First-principles data

Formula; Space group; Case; Functional; Result; observed
ordered Ge0.5Si0.5C; P-4m2, No. 115; -; r²SCAN; formation energy 0.04 eV/atom; -
ordered Cs0.5K0.5FeSiO4; P2_1, No. 4; -; r²SCAN+U+rVV10; formation energy -2.42 eV/atom; -
TiNF; Pmmn, No. 59; -; r²SCAN+rVV10; "density 3.94 g/cm³; energy above competing phases 60 meV/atom; cohesive energy 6.05 eV/atom"; -
Mo5GdO8; P2_1/c, No. 14; -; r²SCAN+U; formation energy -1.99 eV/atom; -
Ga2Au3TlO6; P6_3/mcm, No. 193; -; HSE; "theoretical least direct gap 0.49 eV; theoretical band gap with spin-orbit coupling 0.27 eV"; -
SrAuO2; C2/m; -; r²SCAN; theoretical band gap 1.82 eV; -
MoOS; R3m; -; HSE; theoretical least direct gap 2.47 eV; -
CdZnSbAs; Pca21; -; r²SCAN; net magnetic moment 0.00 μB/atom; -
Ru3YB2; P6/mmm, No. 191; -; r²SCAN; formation energy -0.51 eV/atom; -
MgO2H2; P-3m1, No. 164; temperature: 300; Boltzmann equation in PET-MAD, on a structure that the potential relaxed and DFT didn't; mean width of the phonons, as a share of their frequency, at 300 K by the Boltzmann equation in a learned potential 44.34 %; -
wurtzite BeO; P6_3mc, No. 186; temperature: 300, grain: 20; Boltzmann equation in r²SCAN+rVV10; "mean lattice thermal conductivity at 300 K by the Boltzmann equation in r2SCAN 392.58 W/(m K); lattice thermal conductivity in its worst direction at 300 K by the Boltzmann equation in r2SCAN 390.26 W/(m K); ratio of the best direction's lattice thermal conductivity to the worst's at 300 K by the Boltzmann equation in r2SCAN 1.01; mean width of the phonons, as a share of their frequency, at 300 K by the Boltzmann equation in r2SCAN 0.20 %; share of the lattice thermal conductivity that is tunnelling between modes at 300 K by the Boltzmann equation in r2SCAN 0.00 %; mean lattice thermal conductivity in r2SCAN with dispersion forces at 300 K in grains of 20 nm 56.4 W/(m K)"; thermal conductivity = 2.5 W/(cm K) (approximate)
Al2Ba4NaB8O18Cl3; P4_2nm, No. 102; -; r²SCAN; "electronic permittivity 2.76; lowest optical vibration at Γ 11 cm⁻¹; highest vibration at Γ, with the longitudinal shift 1455 cm⁻¹; mean frequency of the polar vibrations 121 cm⁻¹"; -
Ta2Sc5B12; C2/m, No. 12; -; r²SCAN; volume 10.3 Å³/atom; -
RbCs2H3; P-3m1, No. 164; element: H; r²SCAN, harmonic; "lowest optical phonon at Γ (negative if imaginary) by r2SCAN 67 cm⁻¹; highest phonon at Γ without the LO shift by r2SCAN 550 cm⁻¹; lowest phonon among the waves that double the cell (negative if imaginary) by r2SCAN 16 cm⁻¹; most imaginary phonon (negative, or 0 if there is none) by r2SCAN 0 cm⁻¹; top of the phonon spectrum by r2SCAN 728 cm⁻¹; mean phonon frequency by r2SCAN 279 cm⁻¹"; -
MgCdSi2AsP3; P1; -; r²SCAN; formation energy -0.38 eV/atom; -
Ca2MgC3O9; C2, No. 5; -; r²SCAN; formation energy -2.33 eV/atom; -